Crystal; Space group; Functional; net magnetization [μB per atom]
As1 Cd2 P1; P2₁2₁2₁; r2SCAN+rVV10; 0.00
RuOsP8; P-31c; DFT (r2SCAN); 0.00
Bi(IO3)(SO4); P21/c; DFT (r2SCAN); 0.00
Be3 Hg1 I8; Cc; DFT (r2SCAN); 0.00
Br4 Sb1; Fd-3m; r2SCAN+rVV10; 0.00
Al1 B1; R-3m; DFT (r2SCAN); 0.00
Gd3 O12 Sr1 Ti4; Pm; DFT (r2SCAN); 0.90
CaAg2Al3; P6/mmm; r2SCAN+rVV10; 0.00